1. Sb2O5 in C2/c: r2SCAN shortest interatomic distance involving Sb 1.902 Å